Computed values

PBE run on Y2ZnZrO6 (P21/c) finished: mean Zn-site bond distance (CN = 4) = 2.070 Å